Simulation summary

Q: What does HISS give for interstitial Ga near the interface of amorphous SiO$_{2}$ on amorphous InGaZnO$_{4}$ (model 2) (2.3 Å into the amorphous SiO2 from interface 2, bonded to 4 O at charge +3, bonded to 1 O at charge +1) (remark: one site in one model; a metastable level in HSE06; not converged with the cell's size; its depth differs with its charge; the same calculation in HSE06 missed its lab check)?
A: The thermodynamic transition level ε(+3/+2) relative to the valence band maximum of amorphous InGaZnO$_{4}$ is 3.40 eV.